Calculated properties

When CuRbC<sub>2</sub> (No. 131) is calculated with WC (remark: doubtful: it includes the strain energy of another functional's geometry), the E<sub>f</sub> is 0.35 eV per atom.

We ran DFT-r2SCAN on Ti<sub>2</sub>Zr<sub>2</sub>Ge<sub>3</sub> (No. 12) and found that its E<sub>f</sub> is -0.43 eV per atom.

We ran DFT-r2SCAN on Zn<sub>2</sub>BeTe<sub>2</sub>Se (No. 8) and found that its E<sub>f</sub> is -0.58 eV per atom.

When RuHfBr<sub>6</sub> (No. 162) is calculated with rev-vdW-DF2, the E<sub>f</sub> is -1.21 eV per atom.